Mg2Rh3B2 (Cmmm) was studied in r²SCAN, where its calculated VBM–CBM gap equals 0.00 eV.

Within r²SCAN, AuGe5Te4 (R-3m) is found to have a calculated VBM–CBM gap of 0.00 eV.

RhIr2In4Ga (P-4n2) was studied in PBEsol, where its calculated VBM–CBM gap equals 0.00 eV.

Mn3ClF5 (Cm) was studied in r2SCANh, where its calculated VBM–CBM gap equals 4.03 eV.

Within HSE06, Sr3CuVN3 (P-3) is found to have a calculated VBM–CBM gap of 0.00 eV.

Within HSE06, SiO2 (silicon dioxide) (Cc) is found to have a calculated VBM–CBM gap of 7.50 eV. Experimentally, SiO2 (amorphous, fused silica) has a band gap of 8.9 eV.

Within HSE06+D3, LuScO3 (lutetium scandium oxide) (R-3) is found to have a calculated VBM–CBM gap of 6.41 eV.

Within HSE06, ordered Sr0.25Ca0.75Cl2 (Pm-3m) is found to have a calculated VBM–CBM gap of 6.31 eV.

Within HSE06, Ba3V2Se8 (I-43d) is found to have a calculated VBM–CBM gap of 2.06 eV.

Within HSE06, BaMg2BiSb (Pnma) is found to have a calculated VBM–CBM gap of 1.20 eV.

Within DD-r2SCANH, LiH (lithium hydride) (P63/mmc) is found to have a calculated VBM–CBM gap of 4.08 eV.

Within HSE06, RbCuF3 (I4/mcm) is found to have a calculated VBM–CBM gap of 4.63 eV.

ordered Ga0.2Al0.8As (Cmc21) was studied in HSE06, where its calculated VBM–CBM gap equals 2.17 eV.

Within HSE06, MgSi2P2Cl2 (R-3m) is found to have a calculated VBM–CBM gap of 1.60 eV.

Cs2NaAs3O9 (P213) was studied in DD-r2SCANH with spin-orbit coupling, where its calculated VBM–CBM gap equals 7.86 eV.

Within HSE06, K2MgHgCdTe4 (I222) is found to have a calculated VBM–CBM gap of 2.11 eV.

Mg4BeSi10O25 (P2/c) was studied in DD-r2SCANH, where its calculated VBM–CBM gap equals 9.72 eV.

Within HSE06, Cs2BrCl5 (P21/m) is found to have a calculated VBM–CBM gap of 3.75 eV.

Sc5Ti3N8 (R-3m) was studied in r²SCAN, where its calculated VBM–CBM gap equals 0.00 eV.

Mo4BS8Cl3 (P-6) was studied in HSE06, where its calculated VBM–CBM gap equals 2.04 eV.

LiCuIn2Te4 (I-4) was studied in HSE06, where its calculated VBM–CBM gap equals 1.58 eV.

Within DD-RSH-CAM with spin-orbit coupling, half-Heusler ZrRuTe is found to have a calculated VBM–CBM gap of 1.62 eV.

Sr4PtAs2 (I-42d) was studied in HSE06, where its calculated VBM–CBM gap equals 1.46 eV.

TlLa6Te8 (Fm-3m) was studied in r2SCAN+rVV10, where its calculated VBM–CBM gap equals 0.00 eV.

Within PBE0, SrAcGaTiO6 (P42/mmc) is found to have a calculated VBM–CBM gap of 5.56 eV.

Within HSE06, ordered CdSb0.5As0.5 (Pca21) is found to have a calculated VBM–CBM gap of 0.43 eV.

Within HSE06, Mg2In4Se3S5 (P3m1) is found to have a calculated VBM–CBM gap of 1.12 eV.

Ag4MgBeSi2Se8 (P-4) was studied in DD-r2SCANH with spin-orbit coupling, where its calculated VBM–CBM gap equals 2.59 eV.

Within HSE06, BaAgCuSiTe4 (Cc) is found to have a calculated VBM–CBM gap of 1.68 eV.

TlSc3Te5 (C2/m) was studied in HSE06, where its calculated VBM–CBM gap equals 1.09 eV.

Within r2SCANh, SrBi2O4 (C2/m) is found to have a calculated VBM–CBM gap of 3.94 eV.

Within HSE06, Li2BeGe (F-43m) is found to have a calculated VBM–CBM gap of 0.61 eV.